Computed values

| Compound | Symmetry | System | Theory | Remark | Result | observed |
|---|---|---|---|---|---|---|
| rhombohedral Ba2InSbO6 | R-3 | - | HSE06@PBE | - | calculated bandgap energy 2.6 eV | - |
| orthorhombic Ca2Si | - | under uniaxial strain of -2% in the [010] direction | DFT (r2SCAN) | - | calculated minimum direct energy gap 0.651 eV | unstrained Ca2Si (Pnma): band gap 0.9 eV (298 K) |
| trigonal In2Ga2SSe3 | P3m1 | at a pressure of 1 GPa | r²SCAN+D3(BJ) | - | calculated bandgap energy 1.0 eV | - |
| orthorhombic MnNi3GaSi | Pmma | - | DFT (PBE) | - | total magnetic moment per atom 0.0 Bohr magnetons per atom | - |
| orthorhombic CdSn3O4 | Pmm2 | at a pressure of 3 GPa | PBE+D3(BJ) | doubtful | DOS within ~0.2 eV of E_F 0.110 states/eV per atom | - |
| tetragonal ordered InP0.5As0.5 | P-4m2 | - | PET-OMAD-S (machine-learned potential) | without LO-TO splitting | top zone-centre optical mode 297 1/cm | - |
| cubic CaMg7Si4 | P-43m | - | HSEsol | - | calculated bandgap energy 0.8 eV | - |
| HfSSe | R3m | +2% uniaxial strain along [1-100], other dimensions held | DFT (PBE) | - | hole effective mass (harmonic mean over directions) 0.362 mₑ; energy difference ΔE with respect to the unstrained lattice 1.883 meV per atom; longitudinal stress in uniaxial tension (+) or compression (−) 1.555 GPa | - |